[r2SCAN+rVV10 on rev-vdW-DF2 geometries] clean (0001) facet of α-phase Al2O3, ordered monolayer of the thiol C18H38S (R-SH → RS* + H*, R = octadecyl, H* on a surface anion) (remark: this kind of calculation missed its lab check): packing density with the lowest energy per molecule among 2.56, 3.41 and 5.11 = 3.41 molecules/nm²
[rev-vdW-DF2] clean NiAl(110) surface, ordered monolayer of the amine C18H39N (R-NH2 → RNH2*, R = octadecyl) (remark: this kind of calculation missed its lab check): surface density that minimises the energy per molecule, of the two values 3.46 and 4.33 = 4.33 molecules/nm²
[rev-vdW-DF2] bare GeO2(110) in the rutile structure, ordered monolayer of the sulfonic acid C8H18O3S (R-SO3H → RSO3* + H*, R = octyl, H* on a surface anion) (remark: this kind of calculation missed its lab check; sensitive to the slab's thickness; at one density or more, not every molecule is bonded to the surface): packing density with the lowest energy per molecule among 2.8, 3.74 and 4.2 = 2.80 molecules/nm²